Simulation summary

crystal & space group & theory & result \\
\hline
PdMgSi₂ & P2₁/m, No. 11 & r2SCAN & Pd 4d orbital occupancy per atom 9.3; centre of gravity of the occupied Pd 4d states with respect to the Fermi energy -4.44 eV; Si 3p orbital occupancy per atom 3.1; centre of gravity of the occupied Si 3p states with respect to the Fermi energy -4.02 eV \\
AlKO₂ & Pbca, No. 61 & r2SCAN & K 3p orbital occupancy per atom 5.9; barycentre of the filled part of the K 3p band referenced to the valence band edge E_v -12.02 eV; Al 3p orbital occupancy per atom 0.7; barycentre of the filled part of the Al 3p band referenced to the valence band edge E_v -2.65 eV; O 2p orbital occupancy per atom 5.3; barycentre of the filled part of the O 2p band referenced to the valence band edge E_v -1.68 eV \\
AuFe₂Sc₈ & C2/m, No. 12 & r2SCAN & Sc 3d orbital occupancy per atom 1.9; centre of gravity of the occupied Sc 3d states with respect to the Fermi energy -1.35 eV; Fe 3d orbital occupancy per atom 6.9; centre of gravity of the occupied Fe 3d states with respect to the Fermi energy -2.01 eV; Au 5d orbital occupancy per atom 9.5; centre of gravity of the occupied Au 5d states with respect to the Fermi energy -4.97 eV \\
ZnCu₄Ni₇ & P1̄, No. 2 & r2SCAN & Ni 3d orbital occupancy per atom 8.9; centre of gravity of the occupied Ni 3d states with respect to the Fermi energy -1.84 eV; Cu 3d orbital occupancy per atom 9.8; centre of gravity of the occupied Cu 3d states with respect to the Fermi energy -3.07 eV; Zn 3d orbital occupancy per atom 10; centre of gravity of the occupied Zn 3d states with respect to the Fermi energy -7.45 eV \\
IrNb₆Sb & Pm3̄, No. 200 & r2SCAN & Sb 5p orbital occupancy per atom 3.3; centre of gravity of the occupied Sb 5p states with respect to the Fermi energy -4.65 eV \\
Ba2InF7 & P21/c & r2SCAN & Ba 5p orbital occupancy per atom 5.9; barycentre of the filled part of the Ba 5p band referenced to the valence band edge E_v -8.15 eV; In 5s orbital occupancy per atom 0.4; barycentre of the filled part of the In 5s band referenced to the valence band edge E_v -3.73 eV; In 5p orbital occupancy per atom 0.5; barycentre of the filled part of the In 5p band referenced to the valence band edge E_v -2.28 eV \\
SnPd₆La₂ & P3̄m1, No. 164 & r2SCAN & La 5d orbital occupancy per atom 2.0; centre of gravity of the occupied La 5d states with respect to the Fermi energy -2.83 eV; La 4f orbital occupancy per atom 0.2; centre of gravity of the occupied La 4f states with respect to the Fermi energy -2.36 eV; Pd 4d orbital occupancy per atom 9.3; centre of gravity of the occupied Pd 4d states with respect to the Fermi energy -3.03 eV \\
Y6CoAs2 & Imm2 & r2SCAN & Y 4d orbital occupancy per atom 2.1; centre of gravity of the occupied Y 4d states with respect to the Fermi energy -1.78 eV; Co 3d orbital occupancy per atom 7.8; centre of gravity of the occupied Co 3d states with respect to the Fermi energy -1.83 eV; As 4s orbital occupancy per atom 1.5; centre of gravity of the occupied As 4s states with respect to the Fermi energy -11.24 eV \\
Cu₂BaS₂ & Fddd, No. 70 & r2SCAN & Ba 5p orbital occupancy per atom 6.0; barycentre of the filled part of the Ba 5p band referenced to the valence band edge E_v -13.81 eV; Cu 3d orbital occupancy per atom 9.8; barycentre of the filled part of the Cu 3d band referenced to the valence band edge E_v -2.32 eV; S 3p orbital occupancy per atom 5.2; barycentre of the filled part of the S 3p band referenced to the valence band edge E_v -4.03 eV \\
AlPdNiSc & F4̄3m, No. 216 & r2SCAN & Sc 3d orbital occupancy per atom 1.9; centre of gravity of the occupied Sc 3d states with respect to the Fermi energy -2.64 eV; Ni 3d orbital occupancy per atom 8.9; centre of gravity of the occupied Ni 3d states with respect to the Fermi energy -1.89 eV; Pd 4d orbital occupancy per atom 9.3; centre of gravity of the occupied Pd 4d states with respect to the Fermi energy -3.99 eV \\
BiCu₄Sr₂As₃ & P4̄m2, No. 115 & r2SCAN & As 4s orbital occupancy per atom 1.8; centre of gravity of the occupied As 4s states with respect to the Fermi energy -11.12 eV; As 4p orbital occupancy per atom 4.3; centre of gravity of the occupied As 4p states with respect to the Fermi energy -3.28 eV \\
Na2Po & Fm-3m & r²SCAN+rVV10 & Po 6p orbital occupancy per atom 5.3; barycentre of the filled part of the Po 6p band referenced to the valence band edge E_v -0.77 eV \\
Ta₂Y₂GeSi & P4mm, No. 99 & r2SCAN & Ge 4p orbital occupancy per atom 3.2; centre of gravity of the occupied Ge 4p states with respect to the Fermi energy -2.71 eV; Si 3p orbital occupancy per atom 3.1; centre of gravity of the occupied Si 3p states with respect to the Fermi energy -2.70 eV \\
1:2 ordered perovskite Ta₂ZnBa₃O₉ & - & r2SCAN & Ba 5p orbital occupancy per atom 5.9; barycentre of the filled part of the Ba 5p band referenced to the valence band edge E_v -10.25 eV; Zn 3d orbital occupancy per atom 10; barycentre of the filled part of the Zn 3d band referenced to the valence band edge E_v -3.99 eV; Ta 5d orbital occupancy per atom 2.4; barycentre of the filled part of the Ta 5d band referenced to the valence band edge E_v -3.24 eV \\
KAsF₆ & R3̄m, No. 166 & r2SCAN & K 3p orbital occupancy per atom 6.0; barycentre of the filled part of the K 3p band referenced to the valence band edge E_v -8.90 eV; As 4s orbital occupancy per atom 0.6; barycentre of the filled part of the As 4s band referenced to the valence band edge E_v -8.41 eV; As 4p orbital occupancy per atom 0.9; barycentre of the filled part of the As 4p band referenced to the valence band edge E_v -4.66 eV \\
WTeO6 & R-3 & r2SCAN & O 2p orbital occupancy per atom 4.9; barycentre of the filled part of the O 2p band referenced to the valence band edge E_v -2.42 eV \\
Nb4GaGe & P4/mcc & r2SCAN & Nb 4d orbital occupancy per atom 4.2; centre of gravity of the occupied Nb 4d states with respect to the Fermi energy -2.14 eV; Ga 4s orbital occupancy per atom 1.0; centre of gravity of the occupied Ga 4s states with respect to the Fermi energy -7.36 eV; Ga 4p orbital occupancy per atom 2.3; centre of gravity of the occupied Ga 4p states with respect to the Fermi energy -3.06 eV \\
Ir₃MnZr₄ & I4/mmm, No. 139 & r2SCAN & Zr 4d orbital occupancy per atom 3.0; centre of gravity of the occupied Zr 4d states with respect to the Fermi energy -2.95 eV; Mn 3d orbital occupancy per atom 5.7; centre of gravity of the occupied Mn 3d states with respect to the Fermi energy -2.66 eV; Ir 5d orbital occupancy per atom 8.0; centre of gravity of the occupied Ir 5d states with respect to the Fermi energy -3.43 eV \\
NbTiC & R3̄m, No. 166 & r2SCAN & Ti 3d orbital occupancy per atom 2.8; centre of gravity of the occupied Ti 3d states with respect to the Fermi energy -2.33 eV; Nb 4d orbital occupancy per atom 4.0; centre of gravity of the occupied Nb 4d states with respect to the Fermi energy -2.60 eV; C 2p orbital occupancy per atom 3.3; centre of gravity of the occupied C 2p states with respect to the Fermi energy -4.08 eV \\
YRhPt2Si2 & P-3m1 & r2SCAN & Si 3p orbital occupancy per atom 2.9; centre of gravity of the occupied Si 3p states with respect to the Fermi energy -4.42 eV \\
Ga₂In₂Ag₄Mg₃ & P3̄m1, No. 164 & r2SCAN & Ga 4s orbital occupancy per atom 1.5; centre of gravity of the occupied Ga 4s states with respect to the Fermi energy -6.64 eV; Ga 4p orbital occupancy per atom 3.1; centre of gravity of the occupied Ga 4p states with respect to the Fermi energy -2.92 eV \\
KSbOSe & Cc, No. 9 & r²SCAN+rVV10 & K 3p orbital occupancy per atom 6.0; barycentre of the filled part of the K 3p band referenced to the valence band edge E_v -13.14 eV; Sb 5s orbital occupancy per atom 1.6; barycentre of the filled part of the Sb 5s band referenced to the valence band edge E_v -7.50 eV; Sb 5p orbital occupancy per atom 1.9; barycentre of the filled part of the Sb 5p band referenced to the valence band edge E_v -3.54 eV \\
Pd₃NiGe₂ & Ibam, No. 72 & r2SCAN & Ge 4p orbital occupancy per atom 2.8; centre of gravity of the occupied Ge 4p states with respect to the Fermi energy -4.54 eV \\
Zr₂GeN & P6₃/mmc, No. 194 & r2SCAN & N 2p orbital occupancy per atom 4.0; centre of gravity of the occupied N 2p states with respect to the Fermi energy -5.50 eV \\
ScNiPt6 & P4/mmm & r2SCAN & Sc 3d orbital occupancy per atom 1.9; centre of gravity of the occupied Sc 3d states with respect to the Fermi energy -3.14 eV; Ni 3d orbital occupancy per atom 8.6; centre of gravity of the occupied Ni 3d states with respect to the Fermi energy -2.41 eV; Pt 5d orbital occupancy per atom 8.9; centre of gravity of the occupied Pt 5d states with respect to the Fermi energy -3.47 eV \\
Y2Cu2SnGe & P3m1 & r2SCAN & Y 4d orbital occupancy per atom 2.2; centre of gravity of the occupied Y 4d states with respect to the Fermi energy -2.82 eV; Cu 3d orbital occupancy per atom 9.7; centre of gravity of the occupied Cu 3d states with respect to the Fermi energy -3.55 eV; Sn 5s orbital occupancy per atom 1.3; centre of gravity of the occupied Sn 5s states with respect to the Fermi energy -8.14 eV \\
AuPt₅Mg₆ & Cmmm, No. 65 & r2SCAN & Pt 5d orbital occupancy per atom 9.4; centre of gravity of the occupied Pt 5d states with respect to the Fermi energy -3.39 eV; Au 5d orbital occupancy per atom 9.8; centre of gravity of the occupied Au 5d states with respect to the Fermi energy -5.42 eV \\
Cu₂Rb₂GeCl₆ & C2/m, No. 12 & r²SCAN+rVV10 & Rb 4p orbital occupancy per atom 6.0; barycentre of the filled part of the Rb 4p band referenced to the valence band edge E_v -10.76 eV; Cu 3d orbital occupancy per atom 9.8; barycentre of the filled part of the Cu 3d band referenced to the valence band edge E_v -1.10 eV; Ge 4s orbital occupancy per atom 1.9; barycentre of the filled part of the Ge 4s band referenced to the valence band edge E_v -6.72 eV \\
KI₂ & C2/m, No. 12 & r²SCAN+rVV10 & K 3p orbital occupancy per atom 6.0; barycentre of the filled part of the K 3p band referenced to the valence band edge E_v -12.78 eV; I 5p orbital occupancy per atom 5.4; barycentre of the filled part of the I 5p band referenced to the valence band edge E_v -1.26 eV \\
Zn₂Cu₅Ce₂ & R3̄m, No. 166 & r2SCAN & Ce 5d orbital occupancy per atom 2.8; centre of gravity of the occupied Ce 5d states with respect to the Fermi energy -2.21 eV; Ce 4f orbital occupancy per atom 1.1; centre of gravity of the occupied Ce 4f states with respect to the Fermi energy -0.37 eV; Cu 3d orbital occupancy per atom 9.7; centre of gravity of the occupied Cu 3d states with respect to the Fermi energy -3.11 eV \\
C14 MgCo2 & P63/mmc & r2SCAN & Co 3d orbital occupancy per atom 7.9; centre of gravity of the occupied Co 3d states with respect to the Fermi energy -2.69 eV \\
TaURbS₆ & P312, No. 149 & r²SCAN+rVV10 & Rb 4p orbital occupancy per atom 6.0; barycentre of the filled part of the Rb 4p band referenced to the valence band edge E_v -9.75 eV; U 6d orbital occupancy per atom 2.9; U 5f orbital occupancy per atom 2.8; barycentre of the filled part of the U 5f band referenced to the valence band edge E_v -1.02 eV; Ta 5d orbital occupancy per atom 3.5 \\